Formula, Space group, Case, Functional, Remark, Result
Rh2ZnAl, P4/mmm, -, BEEF-vdW, without LO-TO splitting, highest-frequency Γ mode without LO–TO splitting 331 cm^-1
TaCr7, "I4/mmm, No. 139", -, r2SCAN-L, -, calculated VBM–CBM gap 0.0 eV
NbTa2MoB4, "Amm2, No. 38", -, MS-PBEl, -, heat of formation -0.7 eV per atom
K2CdBr2Cl2, "C2/m, No. 12", "biaxial ε_∥ = -1.5%, (001) plane", DFT (PBEsol), -, strain energy per atom 0.971 meV per atom; mean biaxial stress (tension positive) -0.351 GPa
SrCaC4N4S4, "C2, No. 5", -, vdW-DF-cx, doubtful: it includes the strain energy of another functional's geometry, heat of formation -0.5 eV per atom
Ge2SSe2Te, "P3m1, No. 156", -, rVV10, -, volume 24 Å³/atom
orthorhombic NiGe, Pnma, -1.5% uniaxial strain along [010], DFT (PBEsol), -, EPC constant λ 0.217; electron mean free path at 300 K 12.97 nm
CuAgS2C2O6F6, R3, -, PBEsol+D3, doubtful: it includes the strain energy of another functional's geometry, heat of formation -1.3 eV per atom
NaTlIn2Cl4, "P2/m, No. 10", -, HSE06 hybrid DFT, -, calculated VBM–CBM gap 2.1 eV
GeSi5N8, F-43m, "+1.6% uniaxial strain along [111], other dimensions held", GFN1-xTB (tight binding), -, calculated minimum direct band gap 3.409 eV
Ti2AlC, "R3m, No. 160", -, SCAN, -, electronic DOS in a window of about ±0.2 eV centered on the Fermi energy 0.334 states/eV per atom; avg. Fermi velocity v_F 4.369 10⁵ m/s
FeC2 (iron dicarbide), "Immm, No. 71", -, PBEsol+DMFT, -, largest paramagnetic-state d-shell local moment at long times 0.095 μ_B; largest instantaneous d-shell magnetic moment 1.519 μ_B; quasi-particle mass in units of the bare band mass 1.214
CdSi, "Cmcm, No. 63", -, vdW-DF-cx, -, heat of formation 0.3 eV per atom
PtTe, R-3m, -1.2% uniaxial strain along [1-100], N12-SX, -, electronic DOS in a window of about ±0.2 eV centered on the Fermi energy 0.376 states/eV per atom; avg. Fermi velocity v_F 9.516 10⁵ m/s
LiHSe (lithium hydrogen selenide), "Cc, No. 9", "+1.6% uniaxial deformation along [001], cell otherwise fixed", DFT (PBEsol), -, lowest zone-centre optic mode frequency (negative when imaginary) 73.28 cm^-1
YAgF4, "P4/mmm, No. 123", -, r2SCAN meta-GGA, -, volume 14 Å³/atom
Sc4IrAu, "P4/mmm, No. 123", lattice fixed to that of Ti4IrAu, r2SCAN meta-GGA, "doubtful: a missing or small moment may come from starting with too little spin, or none", net magnetization 0.0 μB/atom
gamma-nickel(II) orthosilicate, -, "biaxial ε_∥ = -1.6%, (110) plane", PBEsol+SOC, -, calculated VBM–CBM gap 0.7 eV
wolframite InTaO4, P2/c, +0.5% uniaxial strain along [010], r2SCAN meta-GGA, -, strain energy per atom 0.160 meV per atom; uniaxial stress (tension positive) 0.847 GPa
SrRhO3, "Imma, No. 74", -, PET-OMat-S (machine-learned potential), -, volume 12 Å³/atom
HfTi2In, Pmmm, -, DFT-LDA, -, volume 18 Å³/atom
SrCaPt2Ga4, "Amm2, No. 38", -, DFT (PBEsol), -, bulk modulus B 63 GPa
ordered In0.5Ga0.5Br3, "C2, No. 5", -, HSE06+D3(BJ), -, calculated minimum direct band gap 3.797 eV; direction-averaged hole mass m_h (harmonic mean) 1.407 mₑ; Hill-averaged shear modulus G_H 10.10 GPa; VRH Young's modulus 25.64 GPa; Poisson's ratio (Voigt–Reuss–Hill average) 0.270
AlNbO4 (aluminium niobate), "F-43m, No. 216", -, optB88-vdW, -, "Poisson's ratio (Voigt–Reuss–Hill average) 0.410; speed of sound (longitudinal, polycrystalline) 7.378 km/s; transverse elastic wave velocity in the polycrystal 2.878 km/s; Debye temperature derived from elastic moduli 334.7 K"
La2Ni2AsP, "P-6m2, No. 187", -, r2SCAN meta-GGA, -, heat of formation -1.2 eV per atom
Pb2Zn3S2Se3, "R3m, No. 160", -, HSE06 hybrid DFT, -, calculated VBM–CBM gap 0.9 eV
AlLaAgIn, "F-43m, No. 216", -, DFT (PBEsol), without LO-TO splitting, highest-frequency Γ mode without LO–TO splitting 157 cm^-1
Ga4BAs4Sb, R3m, -, AM05, doubtful: it includes the strain energy of another functional's geometry, heat of formation -0.1 eV per atom
CrPt2, "Immm, No. 71", -, optB86b-vdW, not the ground state; doubtful, electronic DOS in a window of about ±0.2 eV centered on the Fermi energy 0.897 states/eV per atom; avg. Fermi velocity v_F 3.560 10⁵ m/s
Cr2Tl, I4/mmm, -, PET-OMat-S (machine-learned potential), -, Hill-averaged shear modulus G_H 41.02 GPa; VRH Young's modulus 107.4 GPa; C11 165.3 GPa; C12 65.05 GPa; C13 78.52 GPa; C33 95.49 GPa
K2CdZrO4, "I-4, No. 82", -, DFT (PBEsol), without LO-TO splitting, highest-frequency Γ mode without LO–TO splitting 710 cm^-1
TiWVC3, "P3m1, No. 156", -, SevenNet-l3i5 (machine-learned potential), -, volume 10 Å³/atom